Calculated properties

According to DFT (PBEsol), InGa3As2Sb2 in Pm has a ΔEf of -0.16 eV atom⁻¹. At the DFT (PBE) level, SrAg2 in Imma shows a DOS near EF (about ±0.2 eV) of 0.366 states/eV per atom. At the r2SCAN+D4 level, a (010) slab of CsNC in Amm2 (17.2 Å slab) shows an ionisation energy of 6.01 eV. According to DFT (LDA), a sheet of 1T-TaS2 in P-3m1 (1 layer) has a ΔEf of -1.16 eV atom⁻¹. At the DFT (PBE) level, neutral Li_i in willemite-II Si3N4 (N-rich environment, 28 atoms per supercell) (remark: doubtful: it includes the strain energy of another functional's geometry) shows a defect formation enthalpy ΔHf of 4.65 eV. At the PET-OMAD-S (machine-learned potential) level, Ag4CaCdN2I2 in I4/mmm shows a ΔEf of -0.01 eV atom⁻¹. According to DFT (r2SCAN), As_Se in NaLaOSe in R3m (substituted fraction x = 1/13) (remark: doubtful: it includes the strain energy of another functional's geometry) has a substitution energy E_sub of 3.05 eV. According to DFT (PBEsol), neutral Al_Ga (site 1 of 2) in GaAlAs2 in Cm (vs. pure elements, 32 atoms/cell) has a defect formation enthalpy ΔHf of -0.26 eV. According to DFT (PBE), a (11-20) slab of CdZnTe2 in R3m (9.0 Å slab) has a mean nearest-neighbour distance of 2.681 Å, a separation of the film's two opposite outermost atomic planes of 7.519 Å and a closest atom–atom distance of 2.618 Å. According to DFT (PBE), GeSi2C2Sn in P3m1 (remark: doubtful: it includes the strain energy of another functional's geometry) has a ΔEf of 0.50 eV atom⁻¹. According to DFT (LDA), HfZr in P-6m2 (under -3% of biaxial strain in the (0001) plane) has a DOS near EF (about ±0.4 eV) of 1.143 states/eV per atom. At the DFT (PBE) level, neutral Vac_Ge (site 2 of 2) in Ge2SiN4 in Cc (periodic cell with 28 atoms) (remark: doubtful) shows a largest on-site spin moment of 0.504 μ_B. According to DFT (PBEsol), an isolated sheet of Ge4H has an ionisation energy of 4.32 eV. According to DFT (PBE), neutral Vac_Sn (site 2 of 2) in SnSi2C3 in P3m1 (periodic cell with 36 atoms) (remark: doubtful: the moment doesn't fit the electron count, so bands are partly filled on this k-mesh) has a calculated maximum bandgap in the neighbourhood of the Fermi energy of 0.272 eV and a calculated occupied-unoccupied gap of 0.000 eV. According to SCAN, Co_Ru in LaRu4P12 in Im-3 (substituted fraction x = 1/8) (remark: doubtful: it includes the strain energy of another functional's geometry) has a substitution energy E_sub of 0.05 eV. According to DFT (r2SCAN), a neutral Ge vacancy in Si4C3Ge in Amm2 (32-atom cell) has an average outward displacement of the defect's nearest neighbors of -0.256 Å and a maximum host-atom displacement of 0.442 Å. According to DFT (PBEsol), In3AlGaN5 in Cm has an electron band mass of 0.07 m_0. At the DFT (PBEsol) level, Pt_Pd in PdNiSi in P-62m (11.1% Pt substitution) shows a DOS near EF (about ±0.4 eV) of 0.234 states/eV per atom. At the DFT (r2SCAN) level, neutral Vac_Ge (site 3 of 3) in SiGe3N4O2 in P1 (periodic cell with 30 atoms) shows a largest on-site spin moment of 0.705 μ_B. According to DFT (PBEsol), IrSi2 in Fm-3m has a volume of 15.2 A^3/atom. According to HSE06@PBE, a (010) slab of GeSiO4 in Cmmm (9.2 Å slab) has a calculated smallest direct gap of 3.785 eV. According to DFT (PBE), neutral Vac_Te in Cr2SeTe in P-3m1 (periodic cell with 32 atoms) has an average outward displacement of the defect's nearest neighbors of 0.062 Å and a maximum host-atom displacement of 0.160 Å. At the DFT (PBE) level, a neutral Pt vacancy (site 2 of 3) in Sr4Pt3AuAs4 in Pmm2 (24-atom cell) shows an average outward displacement of the defect's nearest neighbors of 0.078 Å and a maximum host-atom displacement of 0.079 Å. According to DFT (r2SCAN), Ta2W2GeSi7 in Cm has a DOS near EF (about ±0.4 eV) of 0.219 states/eV per atom.